DFT results

Within HSE06 ΔSCF on r2SCAN+rVV10 geometries, a C atom (in C4H10Al; bonded to 3 H and C; one of 2 alike) of reacted AlEt3 (split into C4H10Al (on O) and C2H5 (on Si)) on amorphous SiO2 with 4.1 Si-CH3 per nm² (coverage 0.69 per nm²) (remark: its lab check passed, but had no case like this; one small patch, and a learned potential made the glass; other products may be lower) is found to have a BE(C 1s) relative to E$_{vac}$ of the surface prior to adsorption (single-line experimental calibration) of 290.22 eV.